Computed values

Formula & Symmetry & System & Functional & Result \\
\hline
Na2HgO2 & I4/mmm & (001) plane strained biaxially by -4.5% & HSE06@PBE & calculated E_gap 2.92 eV \\
Ga4P3As & P-4m2 & - & GGA-PBE & formation energy -0.39 eV/atom \\